Computed values

Rb2KCuF6 [I4/m] was studied in hybrid DFT (HSE06), where its computed bandgap energy equals 4.4 eV.
Within hybrid DFT (HSE06), C8H12N2O2 [P21/c] is found to have a computed bandgap energy of 3.4 eV.
Ba3Y2WO9 [P-3m1] was studied in GW (G0W0 from r2SCAN), where its computed bandgap energy equals 4.4 eV.
C16H11OCl [P1] was studied in hybrid DFT (HSE06), where its computed bandgap energy equals 3.0 eV.
K2Ni2HfSe4 [P-1] was studied in DFT (r2SCAN), where its computed bandgap energy equals 0.2 eV.
Within hybrid DFT (HSE06), CaLa2Mn3O9 [P-3c1] is found to have a computed bandgap energy of 0.0 eV.
LiAgBr3 [Cc] was studied in hybrid DFT (HSE06), where its computed bandgap energy equals 0.0 eV.
Within hybrid DFT (HSE06), C13H21NO2 [P-1] is found to have a computed bandgap energy of 5.5 eV.
Rb4PoO4 [P-1] was studied in DFT (r2SCAN), where its computed bandgap energy equals 2.6 eV.
SrNiP2O7 [P21/c] was studied in hybrid DFT (HSE06), where its computed bandgap energy equals 5.1 eV.
Sc6Ni5Ag [Cmmm] was studied in DFT (r2SCAN), where its computed bandgap energy equals 0.0 eV.
Cs3Ce2PuTe6 [C2/m] was studied in hybrid DFT (HSE06), where its computed bandgap energy equals 1.9 eV.